{"formula": "orthorhombic B₆Cr₂SiV₂", "sg": "Cmmm, No. 65", "xc": "isotropic Eliashberg theory in r2SCAN", "superconducting temperature by isotropic Eliashberg theory in r2SCAN [K]": 0.0}
{"formula": "HfTiN2", "sg": "P63/mmc", "case": "(10-11) surface", "xc": "DFT (r2SCAN)", "surface energy [J/m2]": 2.16}